First-principles data

Formula & Symmetry & Case & Method & Remark & Result \\
\hline
(10$\bar{1}$0)-oriented TaCrGe surface & P$\bar{6}$2m & thickness t = 11.6 Å & HSE06 & - & D(E) averaged from about 0.2 eV below to about 0.2 eV above E$_{F}$ 0.301 states/eV per atom; spin polarization ratio near the Fermi energy -34.28 %; maximum spin magnetic moment on a single atom 3.010 μB \\
(100)-oriented TiNbO$_{4}$ surface & Pmma & thickness t = 5.8 Å & MACE-MPA-0 (machine-learned potential) & - & γ$_{surf}$ 0.31 J/m² \\
TiGaF$_{6}$ & R$\bar{3}$ & - & TM & - & D(E) averaged from about 0.4 eV below to about 0.4 eV above E$_{F}$ 0.362 states/eV per atom; spin polarization ratio near the Fermi energy 99.94 %; maximum spin magnetic moment on a single atom 0.891 μB \\
RbCuF3 & I4/mcm & (100) surface, 8.8 Å film & r2SCAN+SOC & - & theoretical E$_{g}$ 0.00 eV \\
(001)-oriented high-temperature barium metasilicate surface & - & thickness t = 6.2 Å & PBEsol+D3 & doubtful: it includes the strain energy of another functional's geometry & γ$_{surf}$ 0.64 J/m² \\
La$_{3}$ScO$_{6}$ & R$\bar{3}$ & neutral Sc vacancy defect (Vac$_{Sc}$) (site 2 of 2), 40-atom supercell, referenced to the pure elements & HSE06 & doubtful: it includes the strain energy of another functional's geometry & formation energy E$_{f}$ 16.02 eV \\
Ta$_{3}$B$_{2}$ & P4/mbm & Cl-for-B substitution (Cl$_{B}$), on 1 of 12 sublattice sites & HSE06 & doubtful: it includes the strain energy of another functional's geometry & ΔE$_{sub}$ 4.23 eV \\
PdAu$_{4}$Ag$_{3}$ & - & (100) thin film, t$_{film}$ ≈ 10 Å, surface ∥ parent {110}_tet, Li replacing the outermost Ag & optPBE-vdW & - & WF 4.49 eV \\
(100)-oriented CaMnRuGe$_{2}$ surface & I$\bar{4}$m2 & thickness t = 4.0 Å & PBEsol & - & avg. NN distance r$_{NN}$ 2.564 Å; film thickness t from the outermost nuclear positions 3.212 Å; smallest interatomic separation 2.410 Å \\
(001)-oriented Y$_{2}$GeAs surface & Cmcm & thickness t = 7.9 Å & LDA & - & D(E) averaged from about 0.2 eV below to about 0.2 eV above E$_{F}$ 0.524 states/eV per atom \\
Mg$_{4}$PdAg$_{2}$ & R$\bar{3}$m & neutral Mg-on-Pd antisite defect (Mg$_{Pd}$), 28-atom supercell, referenced to the pure elements & r2SCAN & - & formation energy E$_{f}$ 1.52 eV \\
Ti$_{4}$AlC$_{2}$S & P$\bar{6}$m2 & - & PET-MAD-S 1.6 (machine-learned potential) & - & lowest optical phonon frequency at Γ (imaginary shown as negative) 125.4 cm-1 \\